Relaxed structures from a DFT study of an ordered monolayer of the phosphonic acid C4H11O3P (R-PO(OH)2 → RPO3H* + H*, R = butyl, H* on a surface anion) on bare GaN(10-10)

They can include metastable forms, forms that only their symmetry keeps from distorting, and reference structures, such as a clean host or a free molecule. Many lattices were held, and may come from another functional. Learned potentials proposed many of the starting structures, and made any amorphous part.

A slab (8 C, 24 Ga, 22 H, 24 N, 6 O and 2 P atoms), relaxed in rev-vdW-DF2 with the first 24 atoms held:
86
Lattice="-8.053 1.5158 0 -0.3234 -6.0632 0 0 0 36" pbc="T T F"
N -2.652 -5.104 1
N -7.912 -2.072 1
N -5.12 -0.557 1
Ga -7.057 -3.647 1.248
Ga -4.265 -2.131 1.248
Ga -1.473 -0.616 1.248
Ga -1.551 -3.802 1.797
Ga -6.812 -0.77 1.797
Ga -4.02 0.746 1.797
N -5.271 -3.609 1.881
N -2.479 -2.093 1.881
N -7.74 0.939 1.881
N -1.259 -4.341 3.729
N -6.519 -1.309 3.729
N -3.727 0.207 3.729
Ga -0.334 -6.043 3.779
Ga -5.595 -3.012 3.779
Ga -2.803 -1.496 3.779
Ga -2.953 -4.549 4.622
N -6.677 -4.348 4.649
N -3.885 -2.832 4.649
Ga -8.214 -1.517 4.622
N -1.093 -1.316 4.649
Ga -5.422 -0.001 4.622
N -2.659 -5.098 6.487
Ga -6.984 -3.784 6.508
Ga -4.189 -2.263 6.514
N -7.916 -2.068 6.485
Ga -1.404 -0.749 6.509
N -5.117 -0.546 6.503
Ga -4.34 -5.301 7.443
Ga -1.564 -3.785 7.412
N -5.28 -3.587 7.432
Ga -6.822 -0.758 7.419
N -7.755 0.959 7.43
N -2.493 -2.059 7.459
N -1.272 -4.355 9.242
Ga -0.339 -6.057 9.273
Ga -5.598 -3.019 9.273
Ga -2.796 -1.488 9.317
N -6.522 -1.317 9.267
N -3.701 0.226 9.324
N -6.673 -4.376 10.13
Ga -2.944 -4.501 10.241
N -3.9 -2.826 10.169
Ga -8.209 -1.555 10.184
N -1.07 -1.355 10.19
Ga -5.422 -0.009 10.204
H -6.768 -4.081 11.12
H -4.117 -2.557 11.146
H -1.105 -1.032 11.182
O -8.009 -2.312 11.871
O -5.17 -0.753 11.884
O -2.407 -4.571 12.025
P -0.987 -4.71 12.67
O -5.221 -4.415 12.679
O -0.269 -0.116 12.7
P -5.138 0.236 13.132
H -7.245 0.605 13.515
H -2.954 -0.487 13.671
O -6.493 0.054 13.937
H -1.119 -2.879 14.162
C -3.915 -0.524 14.216
C -1.031 -3.971 14.311
H -4.197 -1.591 14.303
H -6.925 -2.637 14.471
H -1.942 -4.311 14.829
C -7.814 -2.798 15.107
H -7.823 -3.873 15.363
H -3.923 -4.849 15.473
C -3.784 0.129 15.594
H -1.715 -0.458 15.84
H -7.611 -0.9 16.107
H -4.741 0.045 16.138
C -7.67 -1.968 16.383
C -2.658 -0.499 16.419
H -5.521 -2.285 16.549
H -2.874 -1.575 16.565
H -0.518 -3.603 17.013
C -6.425 -2.369 17.176
H -6.491 -3.417 17.516
H -2.563 -4.81 17.647
C -2.467 0.181 17.773
H -6.282 -1.732 18.063
H -1.64 -0.273 18.341
H -3.38 0.107 18.387

A slab (8 C, 24 Ga, 22 H, 24 N, 6 O and 2 P atoms), relaxed in rev-vdW-DF2 with the first 24 atoms held:
86
Lattice="8.3763 4.5474 0 -2.4687 4.5474 0 0 0 36" pbc="T T F"
N 0.464 2.475 1
N 3.256 3.991 1
N 6.048 5.507 1
Ga 1.319 0.9 1.248
Ga 4.111 2.416 1.248
Ga 6.903 3.932 1.248
Ga -1.228 2.262 1.797
Ga 1.564 3.777 1.797
Ga 4.356 5.293 1.797
N -2.155 3.97 1.881
N 0.637 5.486 1.881
N 3.429 7.002 1.881
N -0.935 1.723 3.729
N 1.857 3.239 3.729
N 4.649 4.754 3.729
Ga -0.011 0.02 3.779
Ga 2.781 1.536 3.779
Ga 5.573 3.052 3.779
Ga 0.163 3.03 4.622
Ga 2.955 4.546 4.622
N -0.769 4.747 4.649
Ga 5.747 6.062 4.622
N 2.023 6.263 4.649
N 4.815 7.778 4.649
Ga 1.392 0.766 6.515
Ga 4.176 2.277 6.508
N 0.462 2.485 6.505
Ga 6.983 3.801 6.506
N 3.242 3.989 6.487
N 6.056 5.517 6.488
Ga -1.234 2.277 7.439
Ga 1.558 3.795 7.445
Ga 4.349 5.302 7.395
N 3.42 7.019 7.402
N -2.167 3.999 7.453
N 0.616 5.512 7.457
Ga 5.579 3.033 9.243
N 4.654 4.734 9.224
Ga 2.777 1.538 9.31
N -0.933 1.723 9.307
N 1.86 3.246 9.315
Ga 8.364 4.564 9.305
N 2.03 6.241 10.129
N 4.824 7.752 10.132
Ga 0.161 3.035 10.234
Ga 2.984 4.564 10.209
N -0.766 4.734 10.205
Ga 5.723 6.044 10.183
H 2.056 6.591 11.118
H 4.56 7.938 11.123
H -0.954 5.027 11.18
O 0.615 2.43 11.93
O 5.763 5.497 11.945
O 3.422 4.401 12.013
O 3.04 7.533 12.319
P 4.898 4.342 12.584
P 0 2.771 13.345
O -1.187 3.691 13.292
H 0.251 0.593 13.737
H 1.707 4.368 13.831
O -0.343 1.356 14.001
H 2.211 2.704 14.137
H 5.094 6.823 14.226
C 1.388 3.422 14.303
C 4.884 4.675 14.35
H 5.921 4.425 14.636
H 3.476 6.294 14.707
H 4.237 3.911 14.817
C 4.552 6.085 14.843
H -0.65 4.846 15.617
C 1.116 3.606 15.803
H 0.866 5.749 15.768
C 0.317 4.864 16.147
H 0.596 2.715 16.201
H 2.089 3.651 16.329
C 4.96 6.245 16.311
H 5.223 8.409 16.267
H 6.037 6.009 16.4
H 6.095 3.341 16.858
H 4.429 5.495 16.929
C 4.701 7.644 16.868
C 0.084 5.003 17.651
H 1.994 1.373 17.892
H 5.054 7.735 17.907
H -0.495 4.147 18.037
H 1.04 5.036 18.199

A slab (8 C, 24 Ga, 22 H, 24 N, 6 O and 2 P atoms), relaxed in rev-vdW-DF2 with the first 24 atoms held:
86
Lattice="-8.053 1.5158 0 -0.3234 -6.0632 0 0 0 36" pbc="T T F"
N -2.652 -5.104 1
N -7.912 -2.072 1
N -5.12 -0.557 1
Ga -7.057 -3.647 1.248
Ga -4.265 -2.131 1.248
Ga -1.473 -0.616 1.248
Ga -1.551 -3.802 1.797
Ga -6.812 -0.77 1.797
Ga -4.02 0.746 1.797
N -5.271 -3.609 1.881
N -2.479 -2.093 1.881
N -7.74 0.939 1.881
N -1.259 -4.341 3.729
N -6.519 -1.309 3.729
N -3.727 0.207 3.729
Ga -0.334 -6.043 3.779
Ga -5.595 -3.012 3.779
Ga -2.803 -1.496 3.779
Ga -2.953 -4.549 4.622
N -6.677 -4.348 4.649
N -3.885 -2.832 4.649
Ga -8.214 -1.517 4.622
N -1.093 -1.316 4.649
Ga -5.422 -0.001 4.622
N -2.654 -5.095 6.506
Ga -6.99 -3.783 6.507
Ga -4.189 -2.268 6.507
N -7.918 -2.066 6.489
Ga -1.398 -0.748 6.511
N -5.121 -0.552 6.494
Ga -1.551 -3.784 7.436
N -5.284 -3.592 7.415
N -2.49 -2.066 7.435
Ga -6.824 -0.751 7.416
Ga -4.03 0.756 7.434
N -7.756 0.968 7.449
Ga -0.336 -6.055 9.311
N -1.243 -4.341 9.305
Ga -5.597 -3.02 9.251
Ga -2.789 -1.492 9.285
N -6.524 -1.319 9.252
N -3.729 0.203 9.316
N -6.661 -4.369 10.141
N -3.886 -2.824 10.103
Ga -2.966 -4.514 10.183
Ga -8.2 -1.507 10.222
N -1.085 -1.34 10.176
Ga -5.442 -0.018 10.208
H -6.673 -4.052 11.133
H -4.094 -2.64 11.107
H -1.332 -1.129 11.188
O -2.714 -4.574 11.999
O -7.731 -1.835 12.024
O -5.526 -0.509 12.009
O -5.52 -3.059 12.381
P -6.246 -1.764 12.626
O -2.1 -0.972 12.709
P -2.395 -5.595 13.135
H -0.566 -4.414 13.069
O -0.948 -5.136 13.647
H -4.223 0.783 14.027
H -0.217 -1.8 14.337
C -6.444 -1.447 14.385
H -6.804 0.693 14.363
C -3.54 -5.247 14.481
H -3.435 -3.083 14.488
H -6.892 -2.37 14.797
H -5.415 -1.392 14.783
C -7.262 -0.219 14.783
C -3.308 -3.916 15.203
H -3.138 -0.031 15.187
H -2.262 -3.869 15.559
H -5.299 -3.746 16.037
C -7.371 -0.098 16.306
H -8.126 -4.021 16.375
C -4.254 -3.752 16.396
H -1.193 -0.504 16.376
H -4.063 -1.585 16.59
H -7.806 -1.032 16.711
H -6.357 -0.022 16.741
C -0.162 -0.422 16.757
H -4.162 -4.639 17.052
C -3.97 -2.491 17.211
H -2.945 -2.507 17.617
H -0.212 -0.357 17.856
H -4.669 -2.387 18.055

A slab (8 C, 24 Ga, 22 H, 24 N, 6 O and 2 P atoms), relaxed in rev-vdW-DF2 with the first 24 atoms held:
86
Lattice="-8.053 1.5158 0 -0.3234 -6.0632 0 0 0 36" pbc="T T F"
N -2.652 -5.104 1
N -7.912 -2.072 1
N -5.12 -0.557 1
Ga -7.057 -3.647 1.248
Ga -4.265 -2.131 1.248
Ga -1.473 -0.616 1.248
Ga -1.551 -3.802 1.797
Ga -6.812 -0.77 1.797
Ga -4.02 0.746 1.797
N -5.271 -3.609 1.881
N -2.479 -2.093 1.881
N -7.74 0.939 1.881
N -1.259 -4.341 3.729
N -6.519 -1.309 3.729
N -3.727 0.207 3.729
Ga -0.334 -6.043 3.779
Ga -5.595 -3.012 3.779
Ga -2.803 -1.496 3.779
Ga -2.953 -4.549 4.622
N -6.677 -4.348 4.649
N -3.885 -2.832 4.649
Ga -8.214 -1.517 4.622
N -1.093 -1.316 4.649
Ga -5.422 -0.001 4.622
N -2.658 -5.099 6.489
Ga -6.984 -3.781 6.511
Ga -4.196 -2.266 6.507
N -7.921 -2.067 6.489
Ga -1.399 -0.746 6.507
N -5.119 -0.546 6.498
Ga -1.573 -3.788 7.427
N -5.28 -3.593 7.441
N -2.496 -2.064 7.422
Ga -6.822 -0.755 7.412
N -7.752 0.968 7.443
Ga -4.011 0.755 7.453
Ga -0.363 -6.009 9.279
N -1.304 -4.327 9.273
Ga -5.57 -3.03 9.284
Ga -2.805 -1.515 9.267
N -6.518 -1.331 9.259
N -3.716 0.195 9.317
Ga -0.17 -3.025 10.14
N -1.083 -1.327 10.125
N -6.681 -4.368 10.169
N -3.857 -2.859 10.17
Ga -5.439 -0.025 10.201
Ga -2.987 -4.596 10.425
H -6.799 -4.059 11.145
H -4.044 -2.495 11.119
H -1.282 -1.047 11.102
O -1.646 -5.048 11.842
O -5.341 -0.801 11.926
O -7.937 -1.768 12.005
O -4.188 -4.886 12.063
O -2.918 -1.206 12.538
P -4.084 -0.226 12.685
P -0.917 -4.115 12.814
H -2.334 -2.372 13.192
H -7.482 -4.317 13.431
O -1.853 -3.189 13.657
C -8.118 -3.626 14.017
H -1.463 -0.359 14.294
C -4.49 -0.046 14.434
H -5.362 0.621 14.526
H -7.441 -2.981 14.604
H -5.638 -1.862 14.672
H -3.903 -2.086 14.884
C -0.698 0.13 14.921
H -3.634 0.479 14.896
H -7.547 -0.134 15.045
C -4.737 -1.398 15.114
H -1.548 -5.231 15.593
C -8.026 0.579 15.742
H -1.694 -2.214 16.115
H -7.21 1.051 16.321
C -4.89 -1.303 16.633
C -0.906 -1.695 16.684
H -6.002 -3.164 16.884
H -5.736 -0.642 16.886
H -4.242 -3.344 17.052
H -3.988 -0.823 17.055
C -5.092 -2.676 17.274
H -0.358 -2.453 17.268
H -1.392 -1.01 17.4
H -5.192 -2.607 18.368

A slab (4 C, 16 Ga, 11 H, 16 N, 3 O and 1 P atoms), relaxed in rev-vdW-DF2 with the first 16 atoms held:
51
Lattice="5.5842 3.0316 0 -2.4687 4.5474 0 0 0 36" pbc="T T F"
N 0.464 2.475 1
N 3.256 3.991 1
Ga 1.319 0.9 1.248
Ga 4.111 2.416 1.248
Ga -1.228 2.262 1.797
Ga 1.564 3.777 1.797
N -2.155 3.97 1.881
N 0.637 5.486 1.881
N -0.935 1.723 3.729
N 1.857 3.239 3.729
Ga -0.011 0.02 3.779
Ga 2.781 1.536 3.779
Ga 0.163 3.03 4.622
Ga 2.955 4.546 4.622
N -0.769 4.747 4.649
N 2.023 6.263 4.649
Ga 1.384 0.761 6.51
Ga 4.193 2.287 6.511
N 0.449 2.474 6.491
N 3.265 4.004 6.495
Ga 1.556 3.788 7.396
N 0.626 5.505 7.41
Ga -1.234 2.28 7.452
N -2.17 4 7.468
Ga 2.786 1.523 9.246
N 1.86 3.223 9.224
Ga -0.01 0.023 9.331
N -0.93 1.73 9.334
Ga 0.193 3.051 10.217
Ga 2.928 4.53 10.187
N -0.752 4.738 10.164
N 2.022 6.239 10.156
H 1.752 6.425 11.145
H -0.751 5.07 11.155
O 2.969 3.951 11.937
O 0.65 2.787 11.997
O 0.305 6.023 12.509
P 2.1 2.821 12.628
H 4.676 3.129 13.718
C 1.905 3.394 14.329
H 1.708 4.478 14.259
H 4.425 4.666 14.541
H 0.992 2.922 14.728
C 4.47 3.573 14.707
C 3.116 3.071 15.222
H -1.463 5.029 15.237
H 3.174 1.976 15.36
C 0.03 0.188 15.657
H 3.18 6.678 15.837
H 2.925 3.501 16.223
H -0.085 0.683 16.636

A slab (4 C, 16 Ga, 11 H, 16 N, 3 O and 1 P atoms), relaxed in rev-vdW-DF2 with the first 16 atoms held:
51
Lattice="0.3234 6.0632 0 -5.2608 3.0316 0 0 0 36" pbc="T T F"
N -4.797 5.507 1
N -2.005 7.022 1
Ga -3.942 3.932 1.248
Ga -1.15 5.448 1.248
Ga -1.228 2.262 1.797
Ga -3.697 6.809 1.797
N -2.155 3.97 1.881
N -4.624 8.518 1.881
N -0.935 1.723 3.729
N -3.404 6.27 3.729
Ga -0.011 0.02 3.779
Ga -2.48 4.567 3.779
N -3.561 3.231 4.649
N -0.769 4.747 4.649
Ga -5.098 6.062 4.622
Ga -2.306 7.578 4.622
Ga -3.872 3.798 6.511
Ga -1.074 5.315 6.509
N -4.806 5.511 6.495
N -2.004 7.031 6.491
Ga -1.234 2.267 7.442
N -2.163 3.986 7.423
Ga -3.707 6.832 7.408
N -4.643 8.553 7.454
N -3.393 6.266 9.233
Ga -0.012 0.019 9.317
N -0.943 1.718 9.328
Ga -2.465 4.563 9.256
N -3.544 3.23 10.149
N -0.759 4.722 10.164
Ga -5.072 6.067 10.197
Ga -2.337 7.574 10.213
H -3.592 3.544 11.138
H -1.036 4.9 11.158
O -4.584 5.649 11.931
O -2.45 7.104 12.005
O -2.329 4.599 12.516
P -3.173 5.843 12.628
H -4.868 3.784 13.858
H -4.406 7.046 14.246
C -3.572 6.327 14.321
H -0.717 1.938 14.54
H -2.697 6.877 14.705
C -5.126 4.311 14.794
C -3.933 5.158 15.248
H -3.05 4.503 15.364
H -0.745 5.652 15.495
C -0.276 0.263 15.859
H -4.147 5.576 16.25
H -4.357 8.73 16.158
H -0.649 0.765 16.768

A slab (4 C, 16 Ga, 11 H, 16 N, 3 O and 1 P atoms), relaxed in rev-vdW-DF2 with the first 16 atoms held:
51
Lattice="5.5842 3.0316 0 -2.4687 4.5474 0 0 0 36" pbc="T T F"
N 0.464 2.475 1
N 3.256 3.991 1
Ga 1.319 0.9 1.248
Ga 4.111 2.416 1.248
Ga -1.228 2.262 1.797
Ga 1.564 3.777 1.797
N -2.155 3.97 1.881
N 0.637 5.486 1.881
N -0.935 1.723 3.729
N 1.857 3.239 3.729
Ga -0.011 0.02 3.779
Ga 2.781 1.536 3.779
Ga 0.163 3.03 4.622
Ga 2.955 4.546 4.622
N -0.769 4.747 4.649
N 2.023 6.263 4.649
Ga 1.4 0.771 6.512
Ga 4.176 2.278 6.511
N 0.472 2.488 6.492
N 3.24 3.99 6.49
N -2.166 3.99 7.414
Ga 4.349 5.305 7.393
Ga 1.556 3.794 7.45
N 0.621 5.516 7.47
N 4.653 4.742 9.218
Ga -0.006 0.01 9.252
Ga 2.782 1.538 9.333
N 1.857 3.243 9.329
Ga 0.132 3.016 10.189
Ga 2.986 4.561 10.205
N -0.772 4.728 10.165
N 2.043 6.252 10.171
H -1.033 4.914 11.157
H 2.018 6.58 11.16
O 0.152 2.442 11.94
O 3.463 4.202 11.953
P -0.696 1.307 12.643
O -2.429 4.538 12.593
H 1.226 3.817 13.773
H 3.699 5.696 14.136
H -0.356 4.471 14.193
C 4.501 4.956 14.291
C 0.516 3.935 14.609
H 4.063 4.094 14.825
C 0.057 2.555 15.11
H 0.917 1.865 15.182
H 1.504 5.744 15.334
C 1.151 4.773 15.719
H -0.328 2.67 16.141
H 2.016 4.259 16.173
H 0.427 4.974 16.527

A slab (8 C, 40 Ga, 22 H, 40 N, 6 O and 2 P atoms), relaxed in rev-vdW-DF2 with the first 40 atoms held:
118
Lattice="-13.6372 -1.5158 0 -0.3234 -6.0632 0 0 0 36" pbc="T T F"
N -5.444 -6.62 1
N -13.497 -5.104 1
N -2.652 -5.104 1
N -10.705 -3.588 1
N -7.912 -2.072 1
Ga -12.642 -6.679 1.248
Ga -9.85 -5.163 1.248
Ga -7.057 -3.647 1.248
Ga -4.265 -2.131 1.248
Ga -1.473 -0.616 1.248
Ga -4.343 -5.317 1.797
Ga -12.396 -3.802 1.797
Ga -1.551 -3.802 1.797
Ga -9.604 -2.286 1.797
Ga -6.812 -0.77 1.797
N -10.855 -6.64 1.881
N -8.063 -5.125 1.881
N -5.271 -3.609 1.881
N -13.324 -2.093 1.881
N -2.479 -2.093 1.881
N -4.051 -5.856 3.729
N -12.104 -4.341 3.729
N -1.259 -4.341 3.729
N -9.312 -2.825 3.729
N -6.519 -1.309 3.729
Ga -11.179 -6.043 3.779
Ga -0.334 -6.043 3.779
Ga -8.387 -4.527 3.779
Ga -5.595 -3.012 3.779
Ga -2.803 -1.496 3.779
N -12.261 -7.38 4.649
Ga -5.745 -6.065 4.622
N -9.469 -5.864 4.649
Ga -2.953 -4.549 4.622
N -6.677 -4.348 4.649
Ga -11.006 -3.033 4.622
Ga -0.161 -3.033 4.622
N -3.885 -2.832 4.649
Ga -8.214 -1.517 4.622
N -1.093 -1.316 4.649
Ga -12.564 -6.826 6.524
N -5.435 -6.611 6.491
Ga -9.778 -5.293 6.509
N -13.496 -5.107 6.485
N -2.668 -5.1 6.492
Ga -6.974 -3.784 6.513
N -10.71 -3.578 6.506
Ga -4.192 -2.271 6.513
N -7.911 -2.072 6.488
Ga -1.405 -0.748 6.509
Ga -7.135 -6.816 7.399
N -10.852 -6.603 7.441
N -8.072 -5.099 7.433
Ga -12.424 -3.791 7.417
Ga -1.563 -3.788 7.405
Ga -9.607 -2.256 7.41
N -13.352 -2.08 7.429
N -2.501 -2.065 7.444
Ga -4.346 -5.311 7.454
N -5.277 -3.592 7.459
N -1.264 -4.339 9.224
N -6.508 -1.308 9.225
Ga -13.947 -7.546 9.312
Ga -11.201 -6.079 9.335
N -4.048 -5.871 9.343
Ga -8.374 -4.56 9.281
N -12.112 -4.368 9.309
Ga -5.587 -3.009 9.305
N -9.291 -2.852 9.302
Ga -2.791 -1.517 9.3
Ga -11.085 -2.912 9.978
N -12.267 -7.385 10.143
Ga -5.76 -6.084 10.228
N -9.457 -5.888 10.173
Ga -2.912 -4.562 10.23
N -6.665 -4.362 10.178
Ga -0.183 -3.063 10.213
N -3.872 -2.863 10.21
Ga -8.19 -1.523 10.173
N -1.08 -1.338 10.168
H -1.259 -1.035 11.142
H -9.482 -5.634 11.179
H -6.883 -4.099 11.157
H -3.995 -2.55 11.191
O -2.252 -5.088 11.892
O -7.667 -1.995 11.894
O -13.73 -5.196 11.953
O -5.434 -0.73 11.959
H -11.705 -3.42 12.389
H -12.168 -6.932 12.574
O -7.922 -5.627 12.713
P -6.851 -0.867 12.684
P -1.416 -4.037 12.765
H -10.112 -2.656 12.81
O -2.228 -2.826 13.1
H -0.229 -0.819 13.106
C -11.148 -2.831 13.151
H -5.964 -3.534 13.344
C -11.877 -1.522 13.46
H -4.583 -2.566 13.909
C -13.335 -1.743 13.873
H -11.085 -3.501 14.026
C -0.822 -5.009 14.176
C -5.609 -2.881 14.163
H -11.662 -7.055 14.269
C -6.518 -1.648 14.269
H -4.615 -5.419 14.506
H -1.731 -5.266 14.744
H -7.511 -1.919 14.674
H -0.237 -4.313 14.804
H -13.361 -2.375 14.78
H -6.085 -0.889 14.941
C -4.522 -4.794 15.41
H -3.526 -4.329 15.381
C -5.596 -3.708 15.45
H -6.596 -4.154 15.602
H -4.568 -5.454 16.291
H -5.415 -3.043 16.315

A slab (8 C, 40 Ga, 22 H, 40 N, 6 O and 2 P atoms), relaxed in rev-vdW-DF2 with the first 40 atoms held:
118
Lattice="-2.1454 10.6106 0 -8.053 1.5158 0 0 0 36" pbc="T T F"
N -2.328 0.959 1
N -7.589 3.991 1
N -4.797 5.507 1
N -2.005 7.022 1
N -7.266 10.054 1
Ga -6.734 2.416 1.248
Ga -3.942 3.932 1.248
Ga -1.15 5.448 1.248
Ga -6.411 8.479 1.248
Ga -3.619 9.995 1.248
Ga -1.228 2.262 1.797
Ga -6.489 5.293 1.797
Ga -3.697 6.809 1.797
Ga -8.957 9.841 1.797
Ga -6.165 11.357 1.797
N -4.948 2.455 1.881
N -2.155 3.97 1.881
N -7.416 7.002 1.881
N -4.624 8.518 1.881
N -9.885 11.549 1.881
N -0.935 1.723 3.729
N -6.196 4.754 3.729
N -3.404 6.27 3.729
N -8.665 9.302 3.729
N -5.873 10.818 3.729
Ga -0.011 0.02 3.779
Ga -5.272 3.052 3.779
Ga -2.48 4.567 3.779
Ga -7.74 7.599 3.779
Ga -4.948 9.115 3.779
Ga -2.63 1.514 4.622
N -6.354 1.715 4.649
N -3.561 3.231 4.649
Ga -7.89 4.546 4.622
Ga -5.098 6.062 4.622
N -8.822 6.263 4.649
Ga -2.306 7.578 4.622
N -6.03 7.778 4.649
N -3.238 9.294 4.649
Ga -7.567 10.609 4.622
N -2.32 0.965 6.488
Ga -6.662 2.284 6.508
Ga -3.862 3.793 6.514
N -7.603 3.995 6.488
Ga -1.082 5.31 6.516
N -4.793 5.508 6.487
N -2.01 7.03 6.514
Ga -6.338 8.345 6.509
Ga -3.538 9.852 6.526
N -7.272 10.056 6.487
Ga -4.022 0.759 7.402
Ga -1.234 2.266 7.444
N -4.957 2.477 7.427
Ga -6.5 5.306 7.397
Ga -3.723 6.825 7.42
N -7.434 7.026 7.436
N -4.651 8.534 7.434
Ga -8.957 9.873 7.423
N -9.884 11.588 7.448
N -2.167 3.993 7.465
N -6.194 4.746 9.218
N -5.874 10.82 9.223
N -0.94 1.718 9.318
Ga -5.274 3.04 9.271
Ga -2.471 4.545 9.322
N -3.408 6.238 9.324
Ga -7.72 7.571 9.287
Ga -4.921 9.132 9.32
N -8.635 9.283 9.324
Ga -2.174 10.605 9.345
Ga -2.377 7.708 9.978
Ga -2.643 1.483 10.214
N -6.335 1.696 10.187
N -3.564 3.208 10.18
Ga -7.865 4.526 10.194
Ga -5.127 6.038 10.212
N -8.806 6.238 10.189
N -6.012 7.759 10.165
N -3.242 9.292 10.153
Ga -7.528 10.615 10.218
H -6.217 8.02 11.147
H -6.428 2.015 11.171
H -3.787 3.464 11.159
H -8.819 6.504 11.192
O -7.307 4.061 11.909
O -5.052 5.3 11.926
O -6.911 10.097 11.903
O -2.614 0.9 11.966
H -3.14 7.268 12.642
H -3.317 9.805 12.632
P -6.468 5.182 12.674
O -7.191 6.503 12.668
P -6.108 11.202 12.741
O -4.793 1.821 12.954
H -9.613 9.59 12.989
C -2.589 7.911 13.36
H -5.315 8.377 13.356
C -3.322 9.237 13.573
C -4.768 9.044 14.048
H -5.815 3.408 14.076
C -5.576 10.342 14.241
C -6.094 4.457 14.274
H -2.505 7.319 14.287
H -2.768 9.846 14.312
H -4.065 5.182 14.398
H -7.038 4.467 14.847
H -6.505 10.134 14.799
H -5.005 11.082 14.83
C -4.973 5.179 15.026
H -4.757 8.514 15.018
H -5.243 6.237 15.193
H -4.415 3.451 16.189
C -4.652 4.515 16.366
H -2.572 5.159 16.47
H -5.551 4.531 17.009
C -3.486 5.194 17.085
H -3.709 6.255 17.287
H -3.263 4.709 18.047

A slab (8 C, 40 Ga, 22 H, 40 N, 6 O and 2 P atoms), relaxed in rev-vdW-DF2 with the first 40 atoms held:
118
Lattice="-13.6372 -1.5158 0 -0.3234 -6.0632 0 0 0 36" pbc="T T F"
N -5.444 -6.62 1
N -13.497 -5.104 1
N -2.652 -5.104 1
N -10.705 -3.588 1
N -7.912 -2.072 1
Ga -12.642 -6.679 1.248
Ga -9.85 -5.163 1.248
Ga -7.057 -3.647 1.248
Ga -4.265 -2.131 1.248
Ga -1.473 -0.616 1.248
Ga -4.343 -5.317 1.797
Ga -12.396 -3.802 1.797
Ga -1.551 -3.802 1.797
Ga -9.604 -2.286 1.797
Ga -6.812 -0.77 1.797
N -10.855 -6.64 1.881
N -8.063 -5.125 1.881
N -5.271 -3.609 1.881
N -13.324 -2.093 1.881
N -2.479 -2.093 1.881
N -4.051 -5.856 3.729
N -12.104 -4.341 3.729
N -1.259 -4.341 3.729
N -9.312 -2.825 3.729
N -6.519 -1.309 3.729
Ga -11.179 -6.043 3.779
Ga -0.334 -6.043 3.779
Ga -8.387 -4.527 3.779
Ga -5.595 -3.012 3.779
Ga -2.803 -1.496 3.779
N -12.261 -7.38 4.649
Ga -5.745 -6.065 4.622
N -9.469 -5.864 4.649
Ga -2.953 -4.549 4.622
N -6.677 -4.348 4.649
Ga -11.006 -3.033 4.622
Ga -0.161 -3.033 4.622
N -3.885 -2.832 4.649
Ga -8.214 -1.517 4.622
N -1.093 -1.316 4.649
Ga -12.567 -6.825 6.521
N -5.435 -6.611 6.495
Ga -9.777 -5.293 6.507
N -13.5 -5.107 6.484
N -2.673 -5.1 6.496
Ga -6.971 -3.784 6.513
N -10.709 -3.578 6.502
Ga -4.193 -2.271 6.515
N -7.907 -2.071 6.489
Ga -1.408 -0.746 6.51
Ga -7.132 -6.817 7.407
N -10.855 -6.604 7.431
N -8.069 -5.1 7.426
Ga -12.426 -3.788 7.407
Ga -1.566 -3.787 7.406
Ga -9.606 -2.254 7.402
N -13.354 -2.078 7.427
N -2.502 -2.063 7.446
Ga -4.35 -5.312 7.465
N -5.278 -3.59 7.465
N -1.265 -4.339 9.224
N -6.51 -1.306 9.242
Ga -13.949 -7.545 9.313
Ga -11.206 -6.078 9.323
Ga -8.371 -4.559 9.271
N -12.112 -4.366 9.293
Ga -5.587 -3.007 9.313
N -9.288 -2.851 9.292
Ga -2.793 -1.518 9.304
N -4.056 -5.875 9.363
Ga -11.082 -2.911 9.953
N -12.264 -7.387 10.14
N -9.468 -5.881 10.14
Ga -2.91 -4.564 10.237
N -6.667 -4.356 10.177
Ga -0.177 -3.055 10.197
N -3.873 -2.864 10.208
Ga -8.204 -1.515 10.169
N -1.08 -1.334 10.164
Ga -5.77 -6.084 10.259
H -9.473 -5.617 11.146
H -1.262 -1.067 11.149
H -6.911 -4.116 11.157
H -3.959 -2.558 11.196
O -13.7 -5.194 11.936
O -2.242 -5.053 11.913
O -7.76 -1.904 11.935
O -5.516 -0.689 12.022
H -13.091 -1.804 12.306
O -7.997 -5.464 12.537
H -11.478 -3.686 12.604
P -7.297 -6.793 12.676
P -1.427 -3.93 12.714
O -2.235 -2.675 12.855
H -10.669 -2.106 12.921
C -11.453 -2.8 13.273
C -12.82 -2.119 13.327
H -13.594 -2.832 13.66
H -4.552 -2.624 13.698
H -12.388 -6.231 13.885
H -7.01 -3.395 13.932
H -4.933 -5.06 14.023
C -13.161 -6.943 14.224
C -0.89 -4.719 14.264
H -11.132 -3.18 14.258
C -6.892 -1.271 14.393
H -1.682 -5.431 14.548
C -4.997 -2.967 14.646
C -6.506 -2.732 14.658
H -7.919 -1.065 14.745
H -6.552 -6.635 14.928
C -4.64 -4.432 14.881
H -3.559 -4.559 15.026
H -0.888 -3.912 15.016
H -12.896 -7.232 15.258
H -4.531 -2.338 15.429
H -6.902 -3.014 15.651
H -5.144 -4.825 15.781
